Simulation summary

We ran DFT-r2SCAN on a Na substitutional on Zn in ZnMgO<sub>2</sub> (Pmc2<sub>1</sub>) (atomically ordered alloy) and found that its no. of unpaired e⁻ (charge 0) is 1 and its no. of unpaired e⁻ (charge -1) is 0.0.

We ran DFT-r2SCAN on Ru in an interstitial position in ZrSiO<sub>4</sub> (I4<sub>1</sub>/amd) (remark: the spin is unsure; a lower state may be missing) and found that its no. of unpaired e⁻ (charge +5) is 3, its no. of unpaired e⁻ (charge +4) is 2, its no. of unpaired e⁻ (charge +3) is 1, its no. of unpaired e⁻ (charge +2) is 0.0, its no. of unpaired e⁻ (charge +1) is 1 and its no. of unpaired e⁻ (charge 0) is 0.0.